Computed values

Q: What does DFT-r2SCAN give for Mg2AgIn in P4/mmm?
A: The bulk modulus is 54 GPa.

Task: estimate the DFT-r2SCAN result for Mg5MnS6 in C2/m.
Answer: bulk modulus 81 GPa

Task: estimate the DFT-r2SCAN result for tetragonal Y3Cu4P4O2 in I4/mmm, #139.
Answer: bulk modulus 106 GPa

Task: estimate the DFT-r2SCAN result for hexagonal LaSc2Cu6 in P6/mmm, #191.
Answer: bulk modulus 85 GPa